First-principles data

Compound & Symmetry & System & Theory & Remark & Electron affinity χ [eV] \\
\hline
InSbO$_3$(11$\bar{2}$0) slab & R3m & film 5.9 angstroms in thickness & GGA-PBEsol & doubtful: the cells may differ in a second way, such as a distortion that only some of them made, so their differences needn't come from the stated change & 3.77 \\